crystal, symmetry, system, method, remark, result
In5P4As, R3m, "(11-20) surface, 8.5 Å film", r²SCAN, -, electron affinity 3.87 eV
B4 MgO, -, "neutral oxygen-site vacancy, in the magnesium-rich limit, using a cell of 36 atoms", GGA-PBEsol, doubtful: it includes the strain energy of another functional's geometry, energy of formation 0.80 eV
CuAl3, C2/m, "neutral Al-on-Cu antisite, 48-atom cell, Cu-rich", GGA-PBEsol, doubtful, energy of formation 0.28 eV
Cu₂Sb, -, "film with its surfaces parallel to the (001) planes, thickness ≈ 12 Å, As substituted for the outermost Sb", GGA-PBE, -, DOS within ~0.2 eV of EF 0.440 states/eV per atom